First-principles data

Task: estimate the WC result for AgAlTe2 [P4_2/m, No. 84].
Answer: minimum optical phonon frequency ω_min at the Γ point (imaginary modes negative) 16.01 cm⁻¹

Q: What does DFT (PBEsol) give for Sb2Se5 [C2/c, No. 15]?
A: The minimum optical phonon frequency ω_min at the Γ point (imaginary modes negative) is 37.23 cm⁻¹.

Q: What does hybrid DFT (HSE06) give for Cr2Zn [I4/mmm] (remark: not the ground state; doubtful)?
A: The minimum optical phonon frequency ω_min at the Γ point (imaginary modes negative) is -72.59 cm⁻¹.

Task: estimate the optPBE-vdW result for Ca2InSbO6 [C2/m, No. 12] (-0.8% (100) biaxial strain).
Answer: volume per atom 13 Å³/atom